Simulation summary

a vacuum-separated Hf0.5Zr0.5O2 (101) slab containing 5 cation planes and constructed from the tetragonal structure (space group P42/nmc) (indexed on a 3.6 × 3.6 × 5.2 Å cell, Hf and Zr in alternate planes, with 4 × (O added as a peroxide) on each face per 45 Å² cell) was studied in r2SCAN+rVV10 (remark: not checked against measurements; it may have no barrier to the lower form; only metastable), where its mean cation Bader charge in cation layer 1 (counted from the face with the higher vacuum level) equals 2.64 e, its mean cation Bader charge in cation layer 2 (counted from the face with the higher vacuum level) equals 2.68 e, its mean cation Bader charge in cation layer 3 (counted from the face with the higher vacuum level) equals 2.68 e, its mean cation Bader charge in cation layer 4 (counted from the face with the higher vacuum level) equals 2.67 e and its mean cation Bader charge in cation layer 5 (counted from the face with the higher vacuum level) equals 2.63 e.